DFT results

optB88-vdW run on Bi2GeTe4 (R-3m), substitutional Sb on the Te site (6-fold site), 1 in 16 (remark: doubtful: it includes the strain energy of another functional's geometry) finished: substitution energy = 1.11 eV
LDA run on ordered NbW0.5Mo0.5S4 (Pmm2), substitutional Se on the S site (next to 1 Nb and 2 W), 1 in 16 (remark: doubtful: it includes the strain energy of another functional's geometry) finished: substitution energy = 0.75 eV
PBE run on pyrite-type palladium disulfide (Pa-3), substitutional Cl on the S site, 1 in 16 finished: substitution energy = 0.48 eV
LDA run on η-NRu2Zr4, substitutional W on the Zr site (6-fold site), 1 in 16 (remark: doubtful: it includes the strain energy of another functional's geometry) finished: substitution energy = 0.84 eV